Simulation summary

Calculations on an O atom (bonded to 3 Zn; 3.62 Å from the defect) at interstitial H (charge +1; as a hydroxyl; nearest metals Zn at 2.4 Å, Ga at 2.4 Å, Ga at 2.5 Å, Zn at 2.6 Å and Ga at 2.7 Å) in amorphous Ga-Zn oxide (Ga:Zn = 2:1) with LAK on r2SCAN geometries (remark: such values missed their lab check; a learned potential made the glass) yield an electric quadrupole coupling constant C_Q of the O-17 nucleus of 4.72 MHz. Calculations on an O atom (bonded to 2 In and 1 Ga; 2.89 Å from the defect) at interstitial H (charge -1; as H on metal; nearest metals Zn at 1.6 Å, In at 1.9 Å, Zn at 2.4 Å, Zn at 2.5 Å and Ga at 2.9 Å) in amorphous In-Ga-Zn-O (In:Ga:Zn = 2:1:3) with HSE06 on r2SCAN geometries (remark: such values missed their lab check; a learned potential made the glass; usually not the lowest form at this charge) yield an electric quadrupole coupling constant C_Q of the O-17 nucleus of 6.09 MHz.